Computed values

DFT (PBEsol) predicts that tetragonal ordered PbS0.25Se0.5Te0.25 in P4/mmm, #123 (remark: without LO-TO splitting) has a highest optical phonon frequency at Γ of 182 cm^-1.
HSE06 hybrid DFT gives the (100) surface of Pb2OF2 in P42/nmc (16.3 Å film) a computed electronic band gap of 4.19 eV.
PET-OMat-S (machine-learned potential) gives Hf_{Ta} in cubic tantalum in Im-3m, #229 (1 in 32) an energy of substitution of 0.44 eV.
HSE12 gives δ-Al3Ni2 in P-3m1 a cell volume per atom of 13.4 Å^3/atom.
PET-OMAD-S (machine-learned potential) predicts that the (001) surface of La2AsSe in I41/amd (12.1 Å film) has an E_surf of 0.53 J/m2.
BEEF-vdW gives tetragonal MoWB in P4/mbm, #127 (remark: doubtful: it includes the strain energy of another functional's geometry) a formation energy per atom of -0.30 eV/atom.
EAM (force field) predicts that CoPdNi in C2/m has a lowest optical phonon frequency at Γ (imaginary shown as negative) of 96.13 cm^-1.
r2SCAN meta-GGA predicts that Ba2GeNAs in P21/m has a cell volume per atom of 27.0 Å^3/atom.
PBEsol+SOC gives Er_{Sr} in cubic perovskite strontium metasilicate (25% Er) (remark: doubtful) a computed maximum gap around the Fermi energy of 0.704 eV.
DFT (PBEsol) predicts that Ta substituting for Mo in K3MoO3F3 in R3 (14.3% Ta) has a total magnetic moment per cell of 1 Bohr magnetons and a maximum atom-resolved spin moment of 0.308 Bohr magnetons.
rMS-RPBEl predicts that Mn_{Cu} (site 2 of 4) in monoclinic Cu3In2GaSe6 in C2, #5 (1 in 6) (remark: doubtful: the moment doesn't fit the electron count, so bands are partly filled on this k-mesh) has a total magnetic moment per cell of 4.637 Bohr magnetons and a maximum atom-resolved spin moment of 4.278 Bohr magnetons.
DFT (PBEsol) gives tetragonal LaZr8 in I4/mmm, #139 a cell volume per atom of 23.1 Å^3/atom.